GGA-PBEsol predicts that antisite disorder in Nb3Al (triniobium aluminide) in Pm-3n, no. 223 (S_LRO = 0.00, versus 1 for the ordered crystal and 0 for random site occupancy) has a typical Al–Al nearest-neighbor distance of 2.76 angstrom, a typical separation of Al from its nearest Nb neighbour of 2.65 angstrom and a typical Nb–Nb nearest-neighbor distance of 2.59 angstrom. GGA-PBEsol predicts that randomly placed Zr vacancies in Zr3Al in Pm-3m (5.8 per 100 lattice sites, or 8% of the Zr sites) has a typical Al–Al nearest-neighbor distance of 4.16 angstrom, a typical separation of Al from its nearest Zr neighbour of 2.97 angstrom and a typical Zr–Zr nearest-neighbor distance of 2.97 angstrom. GGA-PBEsol predicts that randomly placed Al atoms on Ni sites in Ni3Al in Pm-3m (12.0 per 100 lattice sites, or 16% of the Ni sites, begun with parallel moments) has a typical Al–Al nearest-neighbor distance of 2.62 angstrom, a typical separation of Al from its nearest Ni neighbour of 2.41 angstrom and a typical Ni–Ni nearest-neighbor distance of 2.48 angstrom.